First-principles data

Q: What does DD-RSH-CAM give for Hf at the Zn position in ordered Mg0.5Zn0.5Se [P-4m2, #115] (ordered alloy)?
A: The photoluminescence linewidth at 300 K for recombination of a valence-band hole with the defect in charge state +1 is 0.36 eV.

Task: estimate the RPBE//r²SCAN+rVV10 result for the reaction NH3(g) → N(surface) + 3/2 H2(g) on initially bare Ir(100), after adsorbing 3.4 N per nm² (1.18 nm² cell) (remark: r2SCAN+rVV10 missed its lab check; a rebuilt layer, which a real surface needn't reach).
Answer: avg. reaction energy, zero to current coverage 0.90 eV

Q: What does rev-vdW-DF2 give for C_i beneath the ferromagnetic Co(0001) surface (2.1 C/nm², most stable site at a depth of 2.15–4.3 Å)?
A: The z(C) − z(top atoms of clean surface) is -2.91 angstrom, the C–Co nearest-neighbour distance is 1.84 angstrom, the Bader net atomic charge Q(C) is -0.83 e and the change in the slab's magnetic moment is -2.0 μB.

Task: estimate the r²SCAN+rVV10 result for O2 on α-SiO2(0001) (quartz) with 9.7 F/nm² (molecular adsorption, coverage 0.70 nm⁻²).
Answer: surface deformation energy 0.00 eV, adsorbate contribution to the deformation energy 0.00 eV, interaction energy (E_int) of the distorted fragments, adsorbate and surface -0.13 eV, nonlocal dispersion contribution to the adsorption energy -0.08 eV, ZPE change on adsorption 0.02 eV and largest harmonic wavenumber of the adsorbed species 1626 cm^-1

Q: What does r2SCAN give for the complex formed by Ti at the In position and an In monovacancy in bixbyite In2O3 (at In sites with 6 O neighbors (average 2.18 Å) and 6 O neighbors (average 2.19 Å), spin moment 1 μB in the +1 charge state and 0 μB in the 0 charge state) (remark: one charge is never the lowest (negative U); a lower electronic state was found; such energies were too low in their lab check)?
A: The E_abs for electron photoemission to the conduction band from q = 0 (vertical) is 1.64 eV.

Task: estimate the HSE06 ΔSCF on r²SCAN+rVV10 geometries result for a Hf atom (in C6H19HfN3; bonded to 3 N, and to 3 O of the surface) of reacted Hf(NMe2)4 (split into C6H19HfN3 (with H from the slab, on Hf and O) and C2H7N (with H from the slab, with no bond to the surface)) on hydroxylated m-HfO2(-111) termination (per nm²: 2.3 terminal OH, 2.3 μ-OH, 2.3 H2O) (at a coverage of 0.76/nm²) (remark: its lab check passed, but had no case like this; its calibration, in a metal, may not carry over; other products may be lower; less sure for a transition metal in a compound).
Answer: binding energy Eb of the hafnium 4f7/2 level with respect to the vacuum level of the surface without adsorbates (calibrated to one measured line) 20.81 eV

Q: What does RPBE//rev-vdW-DF2 give for the reaction Ru(Me-amd)2(CO)2* → Ru(CH3NC(CH3)NCH2)(Me-amd)(CO)2* + H* on Ru(10-15) precovered with 5.9 Si per nm² (1.69 nm² cell, Me-amd: N,N'-dimethylacetamidinate) (remark: it binds differently on the clean surface)?
A: The difference in gas-referenced transition-state energy between the covered and clean surfaces (covered − clean) is 2.03 eV.

Task: estimate the r²SCAN molecular dynamics result for the Sb primary knock-on atom (PKA) in GaSb [F-43m, #216] (PKA coordinated by 4 Ga, 144-atom supercell, 0 K, recoil direction [0.17 -1 0.01], 48° from the direction to a bonded neighbor, impact parameter 1.8 Å with the Ga atom 4.8 Å ahead, single trajectory, PKA energy 15.7 eV).
Answer: instantaneous KE of the primary recoil (t = 78.28 fs) 5.22 eV, instantaneous KE of the primary recoil (t = 120.02 fs) 1.08 eV, instantaneous KE of the primary recoil (t = 172.52 fs) 0.19 eV, instantaneous KE of the primary recoil (t = 255.02 fs) 0.31 eV, instantaneous KE of the primary recoil (t = 382.52 fs) 0.55 eV and instantaneous KE of the primary recoil (t = 577.52 fs) 0.09 eV

Task: estimate the DD-RSH-CAM result for Re at the Y position in rhombohedral YOF.
Answer: dNN(Re–O) at q = -2 2.00 angstrom, Re off-site displacement, q = -2 1.14 angstrom, dNN(Re–O) at q = -3 2.07 angstrom, Re off-site displacement, q = -3 1.21 angstrom, dNN(Re–O) at q = -4 2.14 angstrom and Re off-site displacement, q = -4 1.31 angstrom

Task: estimate the PBE0-D3(BJ)//ωB97X-D3(BJ) result for the gas-phase dissociative ionization e⁻ + MgCp(NEt2) → MgCp⁺ + NEt2 + 2 e⁻ (remark: not checked against measurements).
Answer: thermochemical reaction threshold ΔE(0 K) 9.45 eV

Q: What does DD-PBE0 on HSE06 geometries give for Fe at the Y position in cubic Y2O3 [Ia-3, #206] (charge 0, spin 5/2, on the Y site with 6 O at a mean 2.28 Å, about S6 symmetry, nucleus: Y with 6 O at 2.25 to 2.32 Å, 3.44 Å from the atom with the most spin, mean of 6 alike)?
A: The atomic spin population (Voronoi partitioning) is 0.001 electrons.

Task: estimate the rev-vdW-DF2 result for an ordered monolayer of the phosphonic acid C8H19O3P (R-PO(OH)2 → RPO3H* + H*, R = octyl, H* on a surface anion) on bare (1-102) surface of α-Al2O3 (grafting density 2.74 molecules/nm², 2 per simulation cell) (remark: protons moved, so the layer isn't quite the equation's product).
Answer: count of tail torsion angles in the gauche state 0 per cell, number of adsorbate–surface bonds averaged over the molecules 2 per molecule and mean O_ads–Al_surf bond length 1.83 angstrom

Q: What does r2SCAN give for an O atom (bonded to 3 In and 1 Zn; 2.60 Å from the defect) at an O vacancy holding one H (charge -1; as H on metal; the missing O was bonded to 2 In and 2 Zn; nearest metals Zn at 1.5 Å, In at 1.7 Å, Zn at 2.1 Å, In at 2.5 Å and In at 3.5 Å) in amorphous In-Ga-Zn oxide (In:Ga:Zn = 2:1:3) (remark: such values missed their lab check; a learned potential made the glass; it may ionize in a larger cell; metals trap two of the electrons, and in HSE06 such forms are almost never as stable as charge +1)?
A: The oxygen-17 quadrupolar coupling C_Q is 2.78 MHz and the quadrupolar asymmetry is 0.64.

Q: What does r2SCAN give for Ga2O3 [R-3c] (corundum-type structure, in tension along [0001], other stresses relaxed) (remark: not checked against measurements; in r2SCAN an instability sets in before the peak)?
A: The engineering strain corresponding to the ideal tensile strength is 20 %.

Task: estimate the PBEsol on HSE06 geometries result for Y on Al's site next to Zn on Al's site in wurtzite AlN [P63mc] (charge 0, spin 1/2, about Cs symmetry, nucleus: Al with 4 N at 1.85 to 1.91 Å, 3.38 Å from the atom with the most spin, mean of 2 alike).
Answer: atomic spin population (Voronoi partitioning) 0.000 electrons

Q: What does HSE06 give for N at an interstitial site in ordered Hf0.5Zr0.5O2 [Pc, #7] (overall spin moment 1 μB when the defect charge is 0, 0 μB when it is -1)?
A: The ΔQ (0/-1) is 5.37 amu^½ Å and the largest atom displacement on changing charge state, 0/-1 is 0.68 angstrom.

Task: estimate the HSE06 on r²SCAN geometries result for an Ru atom dissolved interstitially in amorphous GeSe (net charge +4, Fermi energy at midgap, cell average over ground-state sites) (remark: not checked against measurements; a learned potential made the glass; charge or spin leaves the guest in some cells).
Answer: E_sol (ref. free Ru atom) -4.45 eV

Task: estimate the r2SCAN result for a Ga atom (bonded to 5 O; 3.31 Å from the defect) at an O vacancy holding two H (charge 0; as two H on metals; the missing O was bonded to 1 Ga and 3 Zn; nearest metals Zn at 1.7 Å, Zn at 2.0 Å, Ga at 2.3 Å, Zn at 2.9 Å and Ga at 3.2 Å) in In-Ga-Zn oxide (amorphous, 1:3:2 metal atomic ratio) (remark: not checked against measurements; a learned potential made the glass; with the core hole its sign may differ).
Answer: initial-state gallium 1s core-electron binding energy minus its mean value in the film without defects 0.01 eV and initial-state Ga 1s core-level binding energy shift relative to the same atom in the defect-free structure 0.14 eV

Q: What does LDA on r²SCAN+rVV10 geometries give for a short-circuited Rh(111)/wurtzite Al0.86Sc0.14N(0001)/Rh(111) capacitor (8 cation layers, ordered zigzag chains of the minority cation, mismatch taken up by straining the fcc Rh, abrupt interfaces, no domain walls) (remark: the same calculation in r2SCAN+rVV10 missed its lab check; includes any change in the interface's bonding)?
A: The electron barrier with polarization pointing away from the electrode minus that with it pointing toward the electrode is -0.09 eV.

Q: What does RPBE//rev-vdW-DF2 give for SiClCH3(ads) → CH3(ads) + SiCl(ads) on NiSi(010) (Ni–Si termination, axis order b < a < c)?
A: The activation barrier relative to the adsorbed reactant is 0.81 eV.

Task: estimate the r²SCAN+rVV10 result for (CH3)2NH adsorbed on a bare IrO2(110) slab (molecular adsorption, coverage 0.83 nm⁻²) (remark: the thin slab distorts).
Answer: shortest interfacial N-Ir bond, adsorbate N to substrate Ir 2.10 angstrom, shortest donor-H-to-acceptor distance in N-H···O hydrogen bonds from the adsorbate 1.95 angstrom, largest change in C–N bond distance upon adsorption 0.027 angstrom, largest change in N–H bond distance upon adsorption 0.022 angstrom and largest change in C–H bond distance upon adsorption -0.011 angstrom

Q: What does HSE06-D3(BJ)//r²SCAN+rVV10 give for the etch step (*N)2(*NH)Hf(NH2) + HF(g) → (*N)2(*NH)HfF + NH3(g) (HF replacing NH2; Hf in place of the reacting Si atom; the site also has a dative bond to *NH) on β-phase Si3N4 (0001) surface functionalized with NH2 at 6.0 groups/nm² and NH at 6.0 groups/nm² (A_cell = 1.50 nm²)?
A: The calculated energy gap Eg of the thin slab with its surface states prior to the reaction is 4.13 eV, the vacuum-aligned HOMO level of the starting slab is -4.86 eV, the E_LUMO − E_vac of the slab before reaction is -0.73 eV, the calculated thin-slab band gap including surface states after the reaction step and removal of any gaseous product is 4.34 eV, the highest occupied orbital energy ε_HOMO of the slab relative to E_vac (post-step, any volatile product removed) is -5.14 eV and the vacuum-aligned lowest unoccupied level of the product slab, free of gaseous products is -0.80 eV.

Task: estimate the r2SCAN result for Sb at an interstitial site in Ta5N6 [P63/mcm, #193] (remark: not checked against measurements; the ideal crystal is unstable in this method; it pushes an atom of Ta off its site).
Answer: E_sol(Sb) vs. bulk Sb 7.36 eV

Q: What does transition-state theory on r²SCAN+rVV10 give for the reaction BH3(g) + Cl* → BH2* + HCl(g) (exchange with a surface group; the two bonds swap partners) at a surface Ge atom on Cl-covered Ge(111) (in-plane supercell area 1.25 nm²) (remark: not checked against measurements)?
A: The log10 of the reaction rate per free site in s⁻¹ from the gas at 1 Torr and 300 °C is -12.6, the log10 of the reaction rate per free site in s⁻¹ from the gas at 1 Torr and 400 °C is -10.4 and the log10 of the reaction rate per free site in s⁻¹ from the gas at 1 Torr and 500 °C is -8.8.

Task: estimate the optB88-vdW//rev-vdW-DF2 result for HI* on Al/Ir-terminated IrAl(110) precovered with 4.9 I*/nm² (slab cell with a surface area of 1.02 nm²) (remark: the same calculation in rev-vdW-DF2 missed its lab check on clean surfaces).
Answer: chemisorption or physisorption energy (negative if bound) -0.58 eV and weakening of adsorption relative to the clean surface (positive if weaker) 0.01 eV

Task: estimate the r²SCAN+rVV10 on rescaled rev-vdW-DF2 geometries result for Sc in place of one Si atom 4.4 Å below the Co/Si-terminated CoSi(100) surface (remark: the same calculation in rev-vdW-DF2 missed its lab check on pure metals; the slab may have a lower magnetic state; the clean slab may be magnetic).
Answer: E_sub (Sc replacing Si, solid Sc and Si as references) 1.10 eV

Q: What does RPBE ΔSCF on r²SCAN+rVV10 geometries give for a surface Ta atom (bonded to 5 N, and to Cl and Ta of the adsorbate; 0.5 Å below the adsorbate-free surface's top heavy atom; one of 2 alike) beside intact adsorbed TaCl5 on uncovered, distorted (100) face of TaN in its cubic phase (at a coverage of 0.65/nm²) (remark: its lab check passed, but had no case like this; the thin slab distorts; the surface is metastable, as it has a lower form; the slab is probably too thin, so it may be 0.4 eV off; its calibration, in a metal, may not carry over)?
A: The Ta 4f7/2 binding energy (referenced to the Fermi level, calibrated to one measured line) is 23.73 eV.

Task: estimate the PBEsol on HSE06 geometries result for the complex formed by C at the N position and Mg at the B position in BN [F-43m, #216] (charge +1, spin 1/2, about C1 symmetry, nucleus: B with 4 N at 1.53 to 1.56 Å, 1.53 Å from the atom with the most spin, mean of 2 alike) (remark: probably depends on the cell's size).
Answer: ¹¹B Fermi contact term A_iso -7.30 MHz, ¹¹B anisotropic hyperfine constant b (A∥ = a + 2b) 1.03 MHz, boron-11 quadrupole coupling constant (QCC) -0.32 MHz and atomic spin population (Voronoi partitioning) 0.002 electrons

Task: estimate the r²SCAN ΔSCF result for a random atom in In-Ga-Zn oxide (amorphous, 1:2:1 metal atomic ratio) (non-defective) (remark: not checked against measurements; a learned potential made the glass).
Answer: mean O 1s binding energy of 64 sites minus that of all O atoms in the defect-free film 0.01 eV, O 1s BE shift vs. the defect-free film's O mean (lowest of 64 sites) -0.84 eV, O 1s BE shift vs. the defect-free film's O mean (highest of 64 sites) 0.93 eV, dispersion (1 s.d.) of oxygen 1s core-level shifts among 64 sites 0.43 eV, O 1s XPS binding energy shift from the oxygen average of the defect-free film, mean of the 6 sites coordinated to 2 Ga and 1 Zn 0.22 eV and O 1s BE shift vs. the defect-free film's O mean (average of the 3 sites with 3 Ga as bonded neighbors) 0.53 eV

Q: What does transition-state theory on r²SCAN+rVV10 give for Ru/Ag(111) (single adatom, 3% biaxial tensile strain) (remark: not checked against measurements; only a scale, as the barrier is under 3 kT)?
A: The surface-diffusion hop rate per path, lowest-barrier direction, 25 °C is 3.7e+11 s⁻¹, the surface-diffusion hop rate per path, lowest-barrier direction, 100 °C is 5.1e+11 s⁻¹, the surface-diffusion hop rate per path, lowest-barrier direction, 250 °C is 7.2e+11 s⁻¹ and the surface-diffusion hop rate per path, lowest-barrier direction, 400 °C is 8.7e+11 s⁻¹.

Q: What does r2SCAN give for interstitial oxygen near the interface between amorphous HfO2 and the underlying amorphous Al2O3 (a-Al2O3, distance to interface 2 = 0.3 Å, q = 0: bonds to 2 Al + 1 Hf, q = -2: bonds to 2 Al + 1 Hf) (remark: one site in one model; includes a wider rearrangement of the stack; the defect moves or rebonds away from this site; not converged with the cell's size; the same calculation in HSE06 missed its lab check)?
A: The effective correlation energy U for defect charge q = -1 is -0.71 eV.

Q: What does binary-encounter-Bethe (BEB) theory on Hartree-Fock orbitals with an ωB97M-V threshold give for gaseous CdF2 (name: cadmium difluoride) (remark: not checked against measurements)?
A: The total electron-impact ionization cross section at 15 eV is 0.139 Å² and the total electron-impact ionization cross section at 20 eV is 0.990 Å².